Cd4MnS4Se (I-4) by HSE06 hybrid DFT → calculated widest band gap in the vicinity of the Fermi level 1.906 eV, calculated gap between the highest occupied and lowest unoccupied levels 1.906 eV, maximum spin magnetic moment on a single atom 4.465 μB
Hg3S6Se2Zn5 (P3m1) by HSE06 hybrid DFT → calculated widest band gap in the vicinity of the Fermi level 0.700 eV, calculated gap between the highest occupied and lowest unoccupied levels 0.700 eV